At the HSE06-D3(BJ)//r²SCAN+rVV10 with a CCSD(T) cluster correction level, the etch step (*N)2SiF2 + Cl(g) → (*N)SiClF2 + *N• (Cl• breaking the Si-N back bond, from the Si side; once the site has reacted with 1 HF; the site also has a dative bond to *NH2) on (0001) surface of β-Si3N4 covered with 6.0 F/nm² and 6.0 NH/nm² (simulation cell with a 1.50 nm² cross-section parallel to the surface) (remark: this method missed its lab check on barriers; any barrier to the etchant's arrival is left out; semilocal DFT tends to lower or remove radicals' barriers; the gas has taken charge in one state, which semilocal DFT tends to put too low; the saddle covers only a later part of the step; the saddle may be that of another motion) shows an activation barrier relative to the adsorbed state of 0.23 eV and an overall activation barrier (maximum energy increase from any state to a subsequent one) of 0.28 eV. According to ωB97X-D3(BJ), the pre-reactive complex for gas-phase ligand exchange between TaHF4 and AlH3 to form TaH2F3 and AlH2F (singlet spin state) has a S − ΣS(free reactants) at 298 K, 1 bar of -153.1 J/(mol K), a length of the extra tantalum-aluminum bond connecting the two reaction partners of 2.86 Å, a Ta-Al MBO (additional reactant–reactant bond) of 0.36, a length of the extra hydrogen-aluminum bond connecting the two reaction partners of 1.72 Å, a H-Al MBO (additional reactant–reactant bond) of 0.43 and a Hirshfeld fragment charge (first reactant) of -0.01 e. At the ωB97X-D3(BJ) level, the gas-phase ligand exchange Ni(CH2CHCH2)Cp + In(CH3)3 → Ni(CH3)Cp + In(CH2CHCH2)(CH3)2 shows an activation entropy ΔS‡ at 298 K and 1 bar for the singlet pathway from isolated reactants of -196.6 J/(mol K) and a zero-point energy of the singlet transition state relative to the separated reactants of 4.6 kJ/mol. At the PBEsol on r²SCAN geometries level, Sc_Ti in TiSi (titanium silicide) in #62 (remark: not checked against measurements) shows a solution energy of Sc relative to bulk Sc and bulk Ti of 0.20 eV.